DFT results

amorphous HfSiO4–crystalline RuTi interface by r²SCAN (remark: a learned potential made the glass; this method failed its lab check) -> effective metal work function 4.358 eV
amorphous Al2O3–largely disordered LaTl interface by r²SCAN (remark: a learned potential made the glass; this method failed its lab check) -> effective metal work function 2.955 eV
amorphous Al2O3–largely disordered Tl3Cr interface, with 4.5 interfacial O atoms per nm² by r²SCAN (remark: a learned potential made the glass; this method failed its lab check) -> effective metal work function 4.910 eV
Zr3Rh on amorphous ZrO2 by r²SCAN (remark: a learned potential made the glass; this method failed a lab check: effective work function on HfO₂) -> effective metal work function 3.760 eV
amorphous Al2O3–largely disordered Al3Zr interface, with 7 interfacial O atoms per nm² by r²SCAN (remark: a learned potential made the glass; this method failed its lab check) -> effective metal work function 3.152 eV
amorphous HfO2–crystalline ZrAlN2 interface, with 2 interfacial O atoms per nm² by r²SCAN (remark: a learned potential made the glass; this method failed its lab check) -> effective metal work function 3.395 eV
amorphous HfSiO4–crystalline HfTaN2 interface, with 2 interfacial O atoms per nm² by r²SCAN (remark: a learned potential made the glass; this method failed its lab check) -> effective metal work function 5.346 eV
amorphous Al2O3–crystalline NbZr interface, with 7 interfacial O atoms per nm² by r²SCAN (remark: a learned potential made the glass; this method failed its lab check) -> effective metal work function 3.489 eV